Calculated properties

formula & symmetry & system & functional & result \\
\hline
trigonal Al3B3Sb4As2 & #156 & biaxial ε∥ = -2.4%, (0001) plane & DFT-r2SCAN & volume 21.0 Å³ per atom \\
FeRh2S4 & P-1 & - & DFT (LDA) & density of states within about 0.4 eV of the Fermi level 0.591 states/eV per atom; largest spin moment on one atom 0.975 μB \\
hexagonal Al4SiC4 & #186 & biaxial ε∥ = -1%, (0001) plane & DFT-HSE06 & strain normal to the (0001) plane 0.276 % \\
Al2Ga3N3As2 & C2 & -1.5% biaxial strain in the (001) plane & SevenNet-0 (machine-learned potential) & energy relative to the unstrained cell 2.281 meV/atom; mean in-plane stress, positive in tension -1.580 GPa \\
tetragonal AgCrZr2 & #123 & biaxial ε∥ = +1%, (001) plane & DFT-r2SCAN & lattice constant a 3.255 Å; lattice constant c 7.029 Å; density 7.631 g/cm³; mean distance to the nearest neighbour 2.833 Å; shortest distance from Cr to its first shell of neighbours 2.764 Å; longest distance from Cr to its first shell of neighbours 2.764 Å \\
tetragonal In5CN4 & #87 & biaxial ε∥ = +0.75%, (110) plane & GAM & density of states within about 0.2 eV of the Fermi level 0.515 states/eV per atom \\
CaSn2Se3 & Immm & - & DFT-HSE06 & calculated smallest direct gap 1.077 eV \\
monoclinic Sn2TiS2Te2Se2 & #12 & - & vdW-DF3-opt1 & density of states within about 0.2 eV of the Fermi level 0.338 states/eV per atom \\
trigonal LaMg2As2 & #164 & biaxial ε∥ = +3%, (0001) plane & mBEEF & density of states within about 0.2 eV of the Fermi level 0.445 states/eV per atom; mean in-plane stress, positive in tension 3.226 GPa \\
tetragonal Ga2AsBi & #122 & at p = 3 GPa & DFT-r2SCAN & volume 25.7 Å³ per atom \\
tetragonal InAgGeS4 & #82 & - & DFT-PBEsol & volume 23.8 Å³ per atom \\
hexagonal NaICl2 & #194 & - & MACE-MPA-0 (machine-learned potential) & shear modulus (Hill average) 3.87 GPa; Young's modulus (Hill average) 10.50 GPa; elastic constant C11 11.91 GPa; elastic constant C12 3.85 GPa; elastic constant C13 11.37 GPa; elastic constant C33 71.16 GPa \\
trigonal S (elemental sulfur) & #154 & - & OFR2 & mean electron effective mass 0.94 electron masses \\
ZrRhPdCu & Pmmm & - & DFT (LDA) & density of states within about 0.2 eV of the Fermi level 0.193 states/eV per atom; mean Fermi velocity 4.268 10⁵ m/s \\
orthorhombic Zn3HgSe3Te & #44 & - & GW (G0W0 from r2SCAN) & calculated band gap 1.05 eV \\
HgCd3S2Se2 & R3m & - & PET-OMat-S (machine-learned potential) & shear modulus (Hill average) 16.08 GPa; Young's modulus (Hill average) 43.37 GPa; elastic constant C11 73.78 GPa; elastic constant C12 36.00 GPa; elastic constant C13 32.52 GPa; elastic constant C33 78.97 GPa \\